DFT results

With GGA-PBE, we obtain for Hg1 Se1 Te1 Zn1 (space group R3m) (-2% uniaxial strain along [0001]) a mean transverse strain of 0.548 %. With AM05, we obtain for Cd1 Cu1 S1 Se1 (space group R3m) (on the lattice of CdMnSSe) a computed band gap of 0.0 eV. With GGA-PBEsol, we obtain for Cd1 Pb1 Te2 (space group R-3m) (+2.4% uniaxial strain along [0001], other dimensions held) a density of states within about 0.2 eV of the Fermi level of 0.111 states/eV per atom. Calculations on hexavanadium tridecaoxide (V6O13) (space group C2/m) (-1.5% biaxial strain in the (001) plane, other dimensions held) with CHGNet 0.3.0 (machine-learned potential) yield an energy relative to the unstrained cell of 5.470 meV/atom and a mean in-plane stress, positive in tension of -4.917 GPa. With r²SCAN, we obtain for Au1 Be1 (space group Pm-3m) a density of states within about 0.2 eV of the Fermi level of 0.221 states/eV per atom, a mean Fermi velocity of 14.07 10⁵ m/s and an energy relative to the P213 structure of 34.83 meV/atom. Calculations on Al1 Bi2 O6 Sc1 (space group P-6m2) with r²SCAN (remark: without LO-TO splitting) yield a top optical phonon of 814 cm-1. Calculations on calcium selenogallate (CaGa2Se4) (space group I-4) with PBE+D3 yield a hole mass (harmonic mean over directions) of 0.991 m_e. Calculations on Ca2PbSnF8 (space group P4mm) with PBE+D3(BJ) yield an energy of formation of -3.0 eV/atom. Calculations on alpha′-Ag3In (space group Pm-3m) with MACE-MPA-0 (machine-learned potential) yield a lowest optical phonon at the zone centre (negative if imaginary) of 81.96 cm⁻¹. With GGA-PBEsol, we obtain for Al1 Ga1 In2 P4 (space group Cm) (-1% biaxial strain in the (001) plane) a lowest optical phonon at the zone centre (negative if imaginary) of 53.83 cm⁻¹. With LDA, we obtain for Cl4 Cs2 Fe1 (space group I4/mmm) a net moment of 0.6 μB/atom. Calculations on copper(II) gallate (CuGa2O4) (space group Fd-3m) (on the lattice of MnGa2O4) with GGA-PBE (remark: doubtful) yield a density of states within about 0.4 eV of the Fermi level of 0.485 states/eV per atom.